DFT results

r2SCAN+rVV10 gives Ta3S (P4/nmm) an atomic volume of 17.2 Å3/atom. rev-vdW-DF2 gives Sn2Sb (R-3m) a calculated density of 6.71 g/cc, a decomposition energy ΔEd (compound minus competing phases) of 48 meV/atom and a total DOS at the Fermi energy of 0.47 per eV per atom. r2SCAN+rVV10 predicts that BaPdCu (P6_3/mmc) has a magnetic moment of 0.00 μB/atom. r2SCAN+rVV10 gives diarsenic tritelluride (P2_1/c) a calculated density of 5.73 g/cc, a decomposition energy ΔEd (compound minus competing phases) of 23 meV/atom and an atomisation energy per atom of 2.71 eV per atom. In experiments on it, the density is 6.1 g/cm³. In experiments on As2Te3 (C2/m), the cohesive energy is 2.64 eV per atom (heats of formation).